DFT results

When the PtSi(011) surface step from Pt(CH3)2* + H* to Pt(CH3)* + CH4* (terminating layer Si, crystal axes b < a < c) is calculated with optB88-vdW//rev-vdW-DF2 (remark: the same calculation in rev-vdW-DF2 missed its lab check; a pose with a barely broken bond is lower; a much lower path may exist), the barrier height from the separately adsorbed reactants is 1.31 eV.
We ran B2GP-PLYP-D3(BJ)//ωB97X-D3(BJ) on gaseous IrMeCl (name: chloro(methyl)iridium) (remark: not checked against measurements; a ground state's spin is unsure; not a one-electron transition, so may not be a spectrum's first strong band) and found that its vertical IE is 8.81 eV.
When the ligand transfer F* + Hacac → acac* + HF, which hands acac to a top In atom (originally bonded to 6 F) on InF3(01-12) facet (1.17 nm² surface cell) is calculated with r2SCAN+rVV10 (remark: not checked against measurements; the product has a lower form), the reaction energy at infinite separation of both reactants and products is 0.32 eV and the energy of the desorbed gaseous product relative to its adsorbed state is 1.15 eV.
We ran RPBE ΔSCF on r2SCAN+rVV10 geometries on an I atom (bonded to Hf, and to 3 Mo of the surface) of intact adsorbed HfI4 on Mo(110) with one threefold-site O atom per two top-layer Mo atoms (2×1 periodicity) (0.89 nm⁻² coverage) (remark: its lab check passed, but had no case like this) and found that its I 3d5/2 binding energy (referenced to the Fermi level, calibrated to one measured line) is 619.86 eV.
When the aqueous half-reaction [Co(C2H8N2)(H2O)4]³⁺ + e⁻ ⇌ [Co(C2H8N2)(H2O)4]²⁺ (ligand, in any protonation state: ethylenediamine) is calculated with PBE0-D3(BJ)/SMD//B3LYP-D4 with 12 explicit outer waters (remark: the method's mean absolute error on like measurements is 0.19 V), the standard reduction potential on the SHE scale is 1.38 V.
When Al(N(CH3)2)2Cl adsorbed on Al/Co-terminated CoAl(110) is calculated with detailed balance with unit sticking on rev-vdW-DF2 (remark: this method missed its lab check on binding energies), the lg(k_des/s⁻¹) at T = 200 °C is -7.4, the lg(k_des/s⁻¹) at T = 300 °C is -2.7 and the lg(k_des/s⁻¹) at T = 400 °C is 0.5.
We ran r2SCAN with semicore states on an O atom (bonded to 4 Ga at 1.91 to 2.05 Å) in amorphous In-Ga-O with In:Ga = 3:1 (defect-free, melt-quenched sample 1) (remark: such values missed their lab check; a learned potential made the glass) and found that its electric quadrupole coupling constant C_Q of the O-17 nucleus is 2.65 MHz.
When an added Ir atom in a-SiCN:H (H content 39 at.%) (net charge +1, Fermi energy at midgap, cell average over ground-state sites) is calculated with PBEsol on r2SCAN geometries (remark: not checked against measurements; the glass is a bond-switching model; the glass settled further in some cells), the solution energy with respect to elemental bulk Ir is 2.09 eV and the solution energy relative to an isolated Ir atom is -6.28 eV.
When a free-standing (001) film of 6 cation layers cut from polar orthorhombic (Pca21) Hf0.5Zr0.5O2 (polar axis c, Hf and Zr in alternate planes, with 1 × (O added as a peroxide) on each face per 26 Å² cell, faces named by its polarization as cut) is calculated with r2SCAN+rVV10 (remark: not checked against measurements; the film left that phase as it relaxed, and what it became depends on the search; rough), the ΔE(S→T) is 3.9 eV.
When H2* dissociation to 2 H* on Ir(111) pre-covered with 23.3 B atoms/nm² (surface cell area 1.03 nm²) is calculated with optB88-vdW//rev-vdW-DF2 (remark: the same calculation in rev-vdW-DF2 missed its lab check on clean surfaces' barriers; the search may have missed a lower arrangement of the layer), the E_a from the adsorbed reactant is 0.35 eV, the reverse activation barrier from the separately adsorbed products is 1.88 eV and the transition-state energy relative to the gas-phase reactant is 0.24 eV.
When the reaction [CH3O3S]* + Ru(tmm)(CO)3 → [CH3O3S]Ru(tmm)(CO)2* + CO (Ru(tmm)(CO)3 = tricarbonyl(trimethylenemethane)ruthenium) at a full inhibitor layer of methanesulfonic acid (bound by MeSO3H → CH3SO3* + ½ H2; 5.7 per nm²) on bare Ru(0001) (1.57 nm² cell, gas at 10 Pa) is calculated with transition-state theory on optB88-vdW//r2SCAN+rVV10 (remark: not checked against measurements; an unconfirmed saddle; with estimated vibrations), the Arrhenius activation energy of the surface reaction starting from the adsorbed state at 250 °C is 1.43 eV, the log10 of the first-order rate constant for reaction of the adsorbed species, in s⁻¹, at 250 °C is -1.4 and the log10 γ (γ = reaction probability per collision) at 250 °C is -15.0.
We ran ωB97X-D3(BJ) on gaseous Nb(vinyl)Cl4 (name: tetrachloro(vinyl)niobium) and found that its Nb partial atomic charge (Hirshfeld) is 0.75 e, its Hirshfeld partial charge on the CH=CH2 group is -0.12 e, its minimum Hirshfeld atomic charge q(Cl) is -0.17 e and its highest Hirshfeld charge on any Cl atom is -0.15 e.